DFT results

formula	symmetry	case	functional	γ_surf [J/m^2]
Sc₂Pt₂SnSb	P4̄m2	(100)-oriented surface	DFT-r2SCAN	1.39
CsSc₂ThTe₂	P3̄m1	(0001)-oriented surface	DFT-r2SCAN	0.32